* Rh3Mn2Ge (No. 164): AM05 density of states within about 0.4 eV of the Fermi level 0.420 states/eV per atom, spin polarisation near the Fermi level 38.60 %, largest spin moment on one atom 3.587 μB
* CuGe2P3 (Imm2), neutral Cu vacancy, 30-atom cell: r2SCAN meta-GGA density of states within about 0.4 eV of the Fermi level 0.125 states/eV per atom
* Ga3Co2Sr (No. 63), neutral Sr vacancy (V_Sr), 24-site supercell: r2SCAN meta-GGA density of states within about 0.4 eV of the Fermi level 0.669 states/eV per atom
* La3Ni8Sn (Cm), neutral Ni vacancy (site 4 of 4), 36-atom cell: HSE06 hybrid DFT density of states within about 0.4 eV of the Fermi level 0.506 states/eV per atom
* V3Ni5 (Pbam), Fe substituting for V (next to 8 Ni and 4 V), 1 in 12: GGA-PBEsol (remark: doubtful: the average over energy may be far from the value at the Fermi level itself, and can even change the other way) density of states within about 0.4 eV of the Fermi level 0.998 states/eV per atom
* InNi2La (No. 51), Ga substituting for In (Ga_In), 1-in-8 replacement: HSE06 hybrid DFT density of states within about 0.4 eV of the Fermi level 0.420 states/eV per atom
* Sn3Ir4La2Sb (No. 21), Ba substituting for La (Ba_La), 1-in-6 replacement: vdW-DF-cx density of states within about 0.4 eV of the Fermi level 0.504 states/eV per atom
* CaCu3S3 (R-3), Mg substituting for Ca, 1 in 4: GGA-PBEsol density of states within about 0.4 eV of the Fermi level 0.626 states/eV per atom